DFT results

amorphous Hf45Zr37Sc18 oxide; r²SCAN with HSE06's shift (remark: a learned potential made the glass); calculated band gap energy by the Tauc method: 5.19 eV; refractive index at 633 nm: 2.170
amorphous C56H26Si10N8 at 2.795 g/cm³; r²SCAN with HSE06's shift (remark: a learned potential made the glass; this method failed a lab check: refractive index); refractive index at 633 nm: 2.543
amorphous Al64Hf26Y10 oxide; r²SCAN+rVV10 (remark: a learned potential made the glass); mass density (ρ): 5.315 g/cm3; Young's modulus: 144 GPa; mean cation coordination number: 5.16; average bond length: 1.959 Å; formation energy E$_{f}$: -3.43 eV per atom
melt-quenched amorphous 60.1SnO$_{2}$·22.7In$_{2}$O$_{3}$·17.2SiO$_{2}$; r²SCAN with HSE06's shift (remark: a learned potential made the glass); refractive index at 633 nm: 2.002
melt-quenched amorphous 34.2Ta$_{2}$O$_{5}$·30.9BaO·20.1SiO$_{2}$·14.8ZrO$_{2}$; r2SCAN (remark: a learned potential made the glass); low-frequency dielectric constant: 14.1
melt-quenched amorphous 41.8Ta$_{2}$O$_{5}$·58.2TiO$_{2}$; r2SCAN (remark: a learned potential made the glass); low-frequency dielectric constant: 23.7
melt-quenched amorphous 94.2HfO$_{2}$·5.8La$_{2}$O$_{3}$; r²SCAN with HSE06's shift (remark: a learned potential made the glass); calculated band gap energy by the Tauc method: 5.51 eV; refractive index at 633 nm: 2.086
melt-quenched amorphous Ge$_{5}$As$_{13}$Sb$_{21}$Te$_{61}$; r²SCAN with HSE06's shift (remark: a learned potential made the glass); refractive index at 1550 nm: 4.915
amorphous Al65Sr35 oxynitride with 31% N; r²SCAN with HSE06's shift (remark: a learned potential made the glass); calculated band gap energy by the Tauc method: 3.82 eV; refractive index at 633 nm: 1.848
melt-quenched amorphous Sb$_{35}$Te$_{40}$Se$_{25}$; r²SCAN with HSE06's shift (remark: a learned potential made the glass); refractive index at 1550 nm: 4.578
melt-quenched amorphous 61.5SiO$_{2}$·34.4MgO·4.2Al$_{2}$O$_{3}$; r²SCAN with HSE06's shift (remark: a learned potential made the glass); calculated band gap energy by the Tauc method: 6.17 eV; refractive index at 633 nm: 1.564
melt-quenched amorphous Si$_{0.61}$Ca$_{0.34}$Al$_{0.05}$O$_{0.977}$N$_{0.439}$; r2SCAN (remark: a learned potential made the glass); low-frequency dielectric constant: 9.13
melt-quenched amorphous 24.6Al$_{2}$O$_{3}$·32.4HfO$_{2}$·16.2Lu$_{2}$O$_{3}$·26.8TiO$_{2}$; r²SCAN with HSE06's shift (remark: a learned potential made the glass); calculated band gap energy by the Tauc method: 4.55 eV; refractive index at 633 nm: 1.953
melt-quenched amorphous Hf$_{0.62}$Sr$_{0.38}$O$_{1.178}$N$_{0.295}$; r²SCAN+rVV10 (remark: a learned potential made the glass); mass density (ρ): 7.477 g/cm3; Young's modulus: 102 GPa; mean cation coordination number: 5.89; average bond length: 2.293 Å; formation energy E$_{f}$: -3.14 eV per atom
melt-quenched amorphous 42HfO$_{2}$·58TeO$_{2}$; r²SCAN with HSE06's shift (remark: a learned potential made the glass); calculated band gap energy by the Tauc method: 4.00 eV; refractive index at 633 nm: 2.056
melt-quenched amorphous 46ZrO$_{2}$·34SiO$_{2}$·20HfO$_{2}$; r²SCAN+rVV10 (remark: a learned potential made the glass); mass density (ρ): 5.183 g/cm3; Young's modulus: 104 GPa; mean cation coordination number: 5.46; average bond length: 1.998 Å; formation energy E$_{f}$: -3.40 eV per atom